DFT results

When an O atom (neighbours Zn at 1.93 Å (which has 4 O), Zn at 2.09 Å (4 O), In at 2.18 Å (4 O), In at 2.23 Å (6 O); 3.15 Å from the defect) at an O vacancy (charge 0; the missing O was bonded to 2 In and 1 Ga; nearest metals In at 1.7 Å, In at 1.8 Å, Ga at 2.4 Å, Ga at 3.5 Å and In at 3.7 Å) in InGaZnO4 quenched into the amorphous state at 270 K ps⁻¹ (1 eV broadening, energy scale calibrated to ZnO's measured peak) is calculated with LAK with a full core hole on r²SCAN geometries (remark: not checked against measurements; a learned potential made the glass; includes a lasting rearrangement of the glass), the peak absorption cross section at the oxygen K edge (1st peak out of 4) is 0.92 Mb, the X-ray absorption cross-section σ at the 2nd of 4 O K-edge peaks is 0.64 Mb, the photoabsorption cross-section σ at the 3rd of 4 O K-edge peaks is 0.56 Mb and the cross section at the 4th of 4 maxima in the O K-edge XANES is 0.37 Mb.
We ran r²SCAN with a full core hole on an O atom (neighbours Ga at 1.88 Å (which has 4 O), Zn at 1.94 Å (4 O), In at 2.33 Å (5 O); 1.53 Å from the defect) at an O vacancy (charge +2; the missing O was bonded to 2 In, 1 Ga and 1 Zn; nearest metals Ga at 1.7 Å, Zn at 2.1 Å, In at 2.4 Å, In at 2.5 Å and In at 3.5 Å) in amorphous In-Ga-Zn oxide (In:Ga:Zn = 2:3:1) (1 eV broadening, energy scale calibrated to ZnO's measured peak) (remark: not checked against measurements; a learned potential made the glass; includes a lasting rearrangement of the glass) and found that its absorption cross-section at the only O K-edge peak is 1.26 Mb.